DFT results

We ran r²SCAN+rVV10 on the etch step (*Ge)GeH3 + *Ge-H → *Ge + *Ge + GeH4(g) (GeH4 leaving, with a neighbour's H; once the site has reacted with 2 H2) on (100)-oriented Si0.5Ge0.5 with a 2×1 surface whose dimer atoms each carry one H (supercell cross-section 1.22 nm²) (remark: one random arrangement of the alloy) and found that its change in the cell's outward dipole (at the transition state, from the surface before the step) is 0.03 e Å and its Hirshfeld charge of the reacting H atom (at the transition state) is -0.07 e.
When the reaction SiH3N(CH3)2* → SiH2N(CH3)2* + H* on Si-terminated IrSi(011) (axes b < a < c) precovered with 3.8 N(CH3)2 per nm² (cell cross-section 1.57 nm^2) is calculated with r²SCAN+rVV10//rev-vdW-DF2 (remark: the same calculation in rev-vdW-DF2 missed its lab check on clean surfaces' barriers; the layer rearranges into a higher form than its reference, and a lower one may exist; it may split as it lands), the activation barrier from the adsorbed reactant is 0.36 eV.
We ran HSE06 hybrid DFT on the (Sc_Hf + V_O) complex in HfZrO4 in #7 (on the O sublattice with 2 Hf and 2 Zr neighbours, average bond length 2.19 Å, total magnetization 1 μB for q = -2 and 0 μB for q = -3, in a metastable structure at q = -3) (remark: the pair isn't bound at some charges; such energies were too low in their lab check) and found that its vertical photoionization energy (electron release from charge -3) is 0.82 eV.
When a Sb monomer on bare MgO(100) is calculated with DFT (PBEsol) (remark: the same calculation in r2SCAN+rVV10 missed its lab check on barriers; assumes that the spin changes freely along the path), the hopping diffusion barrier in the easiest direction is 0.529 eV.
When a Ga atom (neighbours O at 1.87, 1.96, 1.97 and 2.00 Å; H at 1.70 Å; nearest metal Ga at 3.04 Å; 1.7 Å from the defect) at an O vacancy holding one H (charge -1; as H on metal; the missing O was bonded to 3 In and 1 Ga; nearest metals Ga at 1.8 Å, In at 2.2 Å, In at 2.4 Å, In at 2.7 Å and Ga at 2.8 Å) in a-In-Ga-O (cation ratio In:Ga = 1:2) is calculated with HSE06 ΔSCF on r²SCAN geometries (remark: not checked against measurements; a learned potential made the glass; metals trap two of the electrons, and in HSE06 such forms are almost never as stable as charge +1; includes a lasting rearrangement of the glass; without the cell's charged background, about 0.2 eV higher per unit of positive charge), the core-level Ga 2p binding-energy shift (relative to its element's mean in the defect-free film) is 0.34 eV.
We ran r²SCAN+rVV10 on cation-codoped polar orthorhombic ZrO2 containing Si (3.12% of cation sites) and Sn (3.12% of cation sites) (fully relaxed, single Zr30SiSnO64 SQS) and found that its effective coordination number of O is 3.2 and its mean bond length of O is 2.114 Å.
When a Zn atom (bonded to 5 O; to 4 O without the defect; 3.98 Å from the defect) at interstitial H (charge -1; as a hydroxyl; nearest metals Zn at 2.6 Å, Zn at 2.6 Å, Zn at 2.6 Å, Ga at 2.7 Å and Zn at 2.7 Å) in a-In–Ga–Zn–O with cation ratio In:Ga:Zn = 1:3:6 is calculated with r2SCAN meta-GGA (remark: not checked against measurements; a learned potential made the glass; metals trap two of the electrons, and in HSE06 such forms are almost never as stable as charge +1; includes a lasting rearrangement of the glass; without the cell's charged background, about 0.2 eV higher per unit of positive charge; with the core hole its sign may differ), the initial-state Zn 1s binding-energy shift (relative to its element's mean in the defect-free film) is -0.19 eV and the initial-state Zn 1s binding-energy shift (relative to the same atom without the defect) is -0.51 eV.
We ran r²SCAN+rVV10 on a freestanding (100)-oriented ZrO2 thin film 6 cation layers thick, cut from the ferroelectric orthorhombic Pca2_1 phase (polar c axis, 1×2 surface cell (51 Å²), unpassivated, 1 Be_Zr + 1 V_O per cell, Be in the subsurface (second) cation layer) (remark: not checked against measurements) and found that its mean effective coordination number of Be is 3.9, its mean bond length of Be is 1.667 Å, its mean Bader charge of Be is 1.74 e, its shortest distance from Be to O vacancy is 3.15 Å and its mean change in the bond vectors far from the dopants is 0.02 Å.